We ran RPBE//r²SCAN+rVV10 on the reaction Al* + 3 F* + CH3COOH(g) → Al vacancy + AlF2(CH3COO)(g) + HF(g) at a top Al atom (originally bonded to 6 F) on (011̄2) surface of α-AlF₃ at its hexacoordinate site (lateral cell area of 1.92 nm²) (remark: r2SCAN+rVV10 missed its lab check on which materials etch) and found that its ΔE_rxn per atom removed (overall reaction) is 3.01 eV. We ran RPBE//r²SCAN+rVV10 on the reaction Zr* + 4 F* + 3 Hdmae(g) → ZrF(dmae)3(g) + 3 HF(g) (dmae = 2-dimethylaminoethoxide) at the added Zr atom (originally bonded to 6 F) on β-ZrF4(100) with one added ZrF4 unit (1.54 nm² cell) (remark: r2SCAN+rVV10 missed its lab check on which materials etch) and found that its ΔE_rxn per atom removed (overall reaction) is 1.59 eV. We ran rev-vdW-DF2//r²SCAN+rVV10 on the reaction Cu* + Cl* + Hacnac(g) → Cu vacancy + Cu(acnac)(g) + HCl(g) (acnac = 4-iminopent-2-en-2-olate) at a top Cu atom (originally bonded to 3 Cl) on (110)-oriented CuCl surface (lateral cell area of 1.60 nm²) (remark: r2SCAN+rVV10 missed its lab check on which materials etch; the whole slab distorted, so it may not be the real surface) and found that its ΔE_rxn per atom removed (overall reaction) is 2.58 eV. When the reaction Zr* + 4 F* + 4 HNMe2(g) → Zr vacancy + Zr(NMe2)4(g) + 4 HF(g) at a top Zr atom (originally bonded to 6 F; already out on the surface, 6.4 Å from its lattice site) on surface-fluorinated monoclinic ZrO₂(1̄11) (F coverage: 18.0 atoms/nm²) (restructured surface, 1.33 nm² supercell) is calculated with rev-vdW-DF2//r²SCAN+rVV10 (remark: r2SCAN+rVV10 missed its lab check on which materials etch; the surface has many rebuilt forms, and lower ones may exist; the surface is metastable, as it has a lower form), the ΔE_rxn per atom removed (overall reaction) is 6.72 eV.